We ran GGA-PBEsol on Al replacing Ni (Al_Ni) in CoNiPt2 (space group Pmmm, no. 47) (12.5% Al-doped) and found that its length of lattice vector a is 2.679 Å, its b is 3.606 Å, its unit-cell parameter c is 5.360 Å, its doped-site bond distance d_avg, averaged over the 12 nearest neighbours is 2.655 Å and its ΔV_atom/V_atom is 0.573 %.
We ran GGA-PBEsol on CoPtSi2Ti2 (space group P21/m, no. 11) and found that its V/N is 14 A^3/atom.